| crystal | system | method | remark | result |
|---|---|---|---|---|
| HfO2 (amorphous, 6.7 surface F per nm²) | reaction [C2H6N]* + MoCl5 → Cl* + [C2H6N]MoCl4 at a full inhibitor layer of (dimethylamino)trimethylsilane (bound by SiMe3(NMe2) + F* → C2H6N* + SiC3H9F; 2.5 per nm²), 1.19 nm² cell, gas at 10 Pa | transition-state theory on HSE06-D3(BJ)//r2SCAN+rVV10 | not checked against measurements; an unconfirmed saddle; one patch of a glass that a learned potential made; the slab has a lower form; with estimated vibrations | activation energy for reaction out of the adsorbed state from the Arrhenius equation at 400 °C 0.42 eV; base-10 logarithm of the unimolecular rate constant from the adsorbed state in s⁻¹ at 400 °C 8.0; log10 of the reaction probability per surface collision at 400 °C -0.6 |
| bare TiN(100) surface | bis(cyclopentadienyl)nickel adsorbed on a full inhibitor layer of butanethiol (bound by BuSH → C4H9S* + ½ H2; 5.6 per nm²), 1.78 nm² cell | rev-vdW-DF2//r2SCAN+rVV10 | not checked against measurements; the reference layer relaxed to a lower form | molecular adsorption energy, E(surface + molecule) − E(surface) − E(molecule) -0.35 eV |